amorphous SiO<sub>2</sub> with 4.1 OH per 100 Å² of surface, reaction O-H* + Si2Cl6 → O-SiCl3* + SiHCl3, 1.45 nm² supercell, gas pressure 10 Pa by transition-state theory on rev-vdW-DF2//r2SCAN+rVV10 (remark: this method missed its lab check on sticking probabilities; a lower path may exist; one patch of a glass that a learned potential made; the slab has a lower form; with estimated vibrations) => log10 of the surface reaction rate constant relative to the adsorbed state, k in s⁻¹, T = 250 °C -4.0
a-Si<sub>3</sub>N<sub>4</sub> slab terminated by NH<sub>2</sub> (4.3 nm⁻²) and NH (4.3 nm⁻²), reaction N-H* + Ru(PhEt)(Et-chd) → N-Ru(Et-chd)(PhEt·H)* (Ru(PhEt)(Et-chd) = (1-ethyl-1,4-cyclohexadiene)(ethylbenzene)ruthenium) at a full inhibitor layer of acetic acid (bound by AcOH + NH2* → C2H3O2* + NH3; 4.3 per nm²), 1.16 nm² supercell, gas pressure 10 Pa by transition-state theory on rev-vdW-DF2//r2SCAN+rVV10 (remark: not checked against measurements; crowded by its periodic images; its edge-sharing tetrahedra may be unusually reactive; one patch of a glass that a learned potential made; the slab has a lower form; with estimated vibrations) => log10 of the surface reaction rate constant relative to the adsorbed state, k in s⁻¹, T = 250 °C -18.7
amorphous Al2O3 with 7.2 OH per nm², reaction butanal → butanal* (bound by its C and its O), 1.11 nm² cell, gas at 10 Pa by transition-state theory on HSE06-D3(BJ)//r2SCAN+rVV10 (remark: r2SCAN+rVV10 missed its lab check on sticking probabilities; includes a surface proton's move; one patch of a glass that a learned potential made; the slab has a lower form; with estimated vibrations) => log10 of the surface reaction rate constant relative to the adsorbed state, k in s⁻¹, T = 250 °C 6.6